{"formula": "monoclinic YLuTa2O8", "sg": "P2, no. 3", "case": "neutral interstitial Li atom, relative to the pure elements, supercell of 24 atoms", "xc": "PBEsol", "remark": "doubtful: it includes the strain energy of another functional's geometry", "formation energy [eV]": 0.6}
{"formula": "HfTiO4", "sg": "Pc", "xc": "HSE06", "theoretical band gap [eV]": 4.8, "measured": "HfTiO4 (orthorhombic, Pbcn): optical gap 3.42 eV (nanostructure, nanocrystalline sputtered film, allowed indirect transition, optical transmission)"}
{"formula": "orthorhombic In2TeS2", "sg": "Imm2, no. 44", "xc": "r2SCAN+SOC", "remark": "doubtful: it includes the strain energy of another functional's geometry", "formation energy [eV/atom]": -0.6}
{"formula": "monoclinic YSc5N6", "sg": "P2/m, no. 10", "case": "Sc-site Ga (site 1 of 3), 1 out of 10", "xc": "PET-MAD-S 1.6 (machine-learned potential)", "substitution energy [eV]": 4.4}
{"formula": "cubic Be4TiV", "sg": "F-43m, no. 216", "case": "Ti-site Zr, doped with 25% zirconium", "xc": "r2SCAN", "density of states within about 0.4 eV of the Fermi level [states/eV per atom]": 0.354, "spin polarisation near the Fermi level [%]": -47.00, "net spin moment of the cell [μB]": 10.59, "largest spin moment on one atom [μB]": 1.790}
{"formula": "orthorhombic CoNi2Si6", "sg": "Immm, no. 71", "case": "(100) slab, 7.6 Å thick layer", "xc": "SevenNet-0 (machine-learned potential)", "surface energy [J/m2]": 1.0}
{"formula": "tetragonal PtCu2", "sg": "I4/mmm, no. 139", "case": "(001) slab, 4.9 Å thick layer", "xc": "PBEsol", "mean distance to the nearest neighbour [Å]": 2.568, "distance between the film's outermost nuclei [Å]": 3.345, "shortest distance between two atoms [Å]": 2.568}
{"formula": "zinc-blende GaAs", "sg": "F-43m, no. 216", "case": "(110) slab, 10.2 Å thick layer", "xc": "HSE06@PBE", "electron affinity [eV]": 3.9, "measured": "electron affinity 4.07 eV (single crystal, (110) face, photoelectric threshold minus gap)"}
{"formula": "C54 TiGe2", "sg": "Fddd, no. 70", "case": "(010) slab, 10.7 Å thick layer", "xc": "WC", "density of states within about 0.2 eV of the Fermi level [states/eV per atom]": 0.525}
{"formula": "rhombohedral FePdSi4", "sg": "R-3m, no. 166", "xc": "SevenNet-l3i5 (machine-learned potential)", "shear modulus (Hill average) [GPa]": 17.39, "Young's modulus (Hill average) [GPa]": 50.08, "elastic constant C11 [GPa]": 157.9, "elastic constant C12 [GPa]": 136.4, "elastic constant C13 [GPa]": 119.2, "elastic constant C33 [GPa]": 179.1}
{"formula": "WP2", "sg": "Cmc21", "case": "(010) surface, 22.3 Å film", "xc": "PBEsol", "surface energy [J/m2]": 1.7}
{"formula": "Cu3Au-type PtCu3", "case": "(111) slab, 8.6 Å thick layer", "xc": "WC", "theoretical band gap [eV]": 0.0, "measured": "bulk PtCu3 (ordered L1_2, Pm-3m): band gap 0 eV (metallic, no gap)"}
{"formula": "tetragonal BaIn2SiGe", "sg": "I4mm, no. 107", "case": "(100) slab, 9.2 Å thick layer", "xc": "r2SCAN", "density of states within about 0.2 eV of the Fermi level [states/eV per atom]": 0.459}
{"formula": "NiAs-type NiBi", "case": "(10-10) slab, 3.6 Å thick layer", "xc": "PBE", "remark": "doubtful: it includes the strain energy of another functional's geometry", "surface energy [J/m2]": 0.6}
{"formula": "Ba2CaOsO6", "sg": "Fm-3m", "case": "N substituting for O, 16.7% N", "xc": "HSE06", "net spin moment of the cell [μB]": 1, "largest spin moment on one atom [μB]": 0.776}
{"formula": "orthorhombic IrPdSi2", "sg": "Pmn2_1, no. 31", "case": "(100) slab, 7.0 Å thick layer", "xc": "PBEsol", "work function [eV]": 4.8}
{"formula": "cubic SnTe2", "sg": "Pa-3, no. 205", "case": "(001) slab, 11.2 Å thick layer", "xc": "PBEsol", "density of states within about 0.2 eV of the Fermi level [states/eV per atom]": 0.365}
{"formula": "Co4SiGe3", "sg": "Cm", "case": "(010) surface, 5.5 Å film", "xc": "r2SCAN", "density of states within about 0.2 eV of the Fermi level [states/eV per atom]": 0.865}
{"formula": "V2CB", "sg": "P4/mmm", "case": "(110) surface, 6.3 Å film", "xc": "LDA", "work function [eV]": 4.9}
{"formula": "tetragonal ordered W0.5Mo0.5O3", "sg": "P4mm, no. 99", "case": "neutral Mo vacancy, 32 atoms/cell", "xc": "r2SCAN", "remark": "doubtful: the moment doesn't fit the electron count, so bands are partly filled on this k-mesh", "theoretical widest gap near the Fermi level [eV]": 1.458, "theoretical gap between filled and empty levels [eV]": 0.000}
{"formula": "Ta2NbN3", "sg": "R32", "xc": "HSE06", "remark": "doubtful: the step to a band edge, which was taken from another method's bands, may not hold here", "theoretical band gap [eV]": 0.0}
{"formula": "monoclinic La2Pt3AuSi4", "sg": "C2, no. 5", "case": "neutral interstitial N atom, 30 atoms/cell", "xc": "PBEsol", "density of states within about 0.4 eV of the Fermi level [states/eV per atom]": 0.392}
{"formula": "tetragonal CuO", "sg": "P4_2/mmc, no. 131", "case": "O-site Cl, 1 out of 16", "xc": "PBEsol", "density of states within about 0.4 eV of the Fermi level [states/eV per atom]": 0.574}
{"formula": "trigonal AuAlSn2", "sg": "P-3m1, no. 164", "case": "(11-20) slab, 6.8 Å thick layer", "xc": "PBE", "work function [eV]": 4.2}